With DD-PBE0 on HSE06 geometries, we obtain for a nearest-neighbor N_O–Va_O pair in alpha-Al₂O₃ (space group No. 167) (charge 0, spin 1/2, about C1 symmetry, nucleus: Al with 5 O at 1.85 to 1.94 Å, with the most spin) (remark: the isotropic part lacks core polarization) an isotropic ²⁷Al hyperfine coupling a of 208 MHz and an axial ²⁷Al hyperfine coupling b (A∥ = a + 2b) of 16.3 MHz.
Calculations on the point defect Ge_N in AlN (charge +1, spin 1, about Cs symmetry, nucleus: Al with 4 N at 1.86 to 1.93 Å, 4.71 Å from the atom with the most spin, mean of 2 alike) with r²SCAN on HSE06 geometries (remark: the isotropic part lacks core polarization) yield an isotropic ²⁷Al hyperfine coupling a of 6.58 MHz and an axial ²⁷Al hyperfine coupling b (A∥ = a + 2b) of 1.04 MHz.